thermal atomic layer deposition of TiSi$_{2}$ on the Si-terminated C49-TiSi$_{2}$(021) surface, indexed with a < c < b, from Ti(CH$_{3}$)Cl$_{3}$, followed by SiCl$_{4}$ and then H$_{2}$, doses: 10 Pa for 2 s then 100 Pa for 10 s then 100 Pa for 10 s, with 5 s purges
functional: a mean-field microkinetic model on optB88-vdW//rev-vdW-DF2 (worse than guessing on published processes)
remark: this model missed its lab check; the model has no sink for the precursor's carbon, so any that stays limits growth; no growth of TiSi2, with solid SiC favoured; that may be false, as this functional puts deposition too far uphill
net per-cycle Si growth at 100 °C: 0.00 atoms/nm²
net per-cycle Ti growth at 100 °C: 0.00 atoms/nm²